First-principles data

DFT (PBEsol) predicts that the band of the wag of CH2 bonded to C and N (mixed with the umbrella of CH3 bonded to C; 2 modes per cell) at the reacting site before the step (O)2Hf(NEtMe)2* + H2O → (O)2Hf(NEtMe)(OH)* + HNEtMe (earlier: Hf(NEtMe)4 binds at O-H and loses NEtMe as HNEtMe, then the grafted group loses NEtMe as HNEtMe to another O-H) on a-SiO₂ (4.1 OH/nm²) (1.5 nm² supercell) (remark: such values missed their lab check in r2SCAN+rVV10; one small patch, and a learned potential made the glass) has an intensity-weighted ⟨ν̃_harm⟩ of 1315 cm⁻¹.